Computed values

| Crystal | Symmetry | Case | Theory | Remark | Result |
|---|---|---|---|---|---|
| Fe3Co3Pt2 | Fmmm | - | hybrid DFT (HSE06) | doubtful: it relaxed to a cell whose proportions differ from the given one's by over 8% | density of states within about 0.4 eV of the Fermi level 0.247 states/eV per atom; spin polarisation near the Fermi level -28.72 %; shear modulus (Hill average) 68.98 GPa; Young's modulus (Hill average) 181.7 GPa; largest spin moment on one atom 3.478 μB; Poisson's ratio (Hill average) 0.317 |
| La2Ir | P-3m1 | neutral La interstitial, 27-atom cell | r2SCAN+D3(BJ) | - | density of states within about 0.4 eV of the Fermi level 0.909 states/eV per atom |
| D022 niobium trialuminide | #139 | - | vdW-DF3-opt2 | - | density of states within about 0.4 eV of the Fermi level 0.170 states/eV per atom |
| rhombohedral NiV$_{3}$Ta$_{2}$ | #166 | Ta$_{V}^{0}$, 24 atoms/cell | DFT (r2SCAN) | - | density of states within about 0.4 eV of the Fermi level 1.034 states/eV per atom |
| trigonal W$_{3}$NbS$_{5}$Se$_{3}$ | #156 | - | HSE06+D3(BJ) | - | density of states within about 0.4 eV of the Fermi level 0.155 states/eV per atom |
| rhombohedral RuBi$_{2}$CaO$_{6}$ | #146 | - | DFT (PBEsol) | - | density of states within about 0.4 eV of the Fermi level 0.367 states/eV per atom; spin polarisation near the Fermi level -68.74 %; largest spin moment on one atom 1.135 μB |
| cubic OsMoTa$_{2}$ | #225 | - | DFT (r2SCAN) | - | density of states within about 0.4 eV of the Fermi level 0.273 states/eV per atom |
| cubic Cu$_{3}$AsS$_{4}$ | #215 | - | DFT (PBEsol) | - | density of states within about 0.4 eV of the Fermi level 0.392 states/eV per atom |
| orthorhombic AlAg$_{14}$Mg | #38 | Va$_{Ag}^{0}$ (site 4 of 7), 32 atoms/cell | DFT (r2SCAN) | doubtful | density of states within about 0.4 eV of the Fermi level 0.292 states/eV per atom |
| rhombohedral CuPd$_{3}$Se$_{6}$ | #146 | Cl$_{Se}$ (site 1 of 2), substitution level 1/24 | r2SCAN+rVV10 | - | density of states within about 0.4 eV of the Fermi level 0.436 states/eV per atom |
| Sc5Ge3 | P63/mcm | Ta substituting for Ge, 1 in 12 | GAM | - | density of states within about 0.4 eV of the Fermi level 0.852 states/eV per atom |
| MgTiNi4 | F-43m | neutral Mg vacancy, 24-atom cell | MS2 | - | density of states within about 0.4 eV of the Fermi level 0.829 states/eV per atom |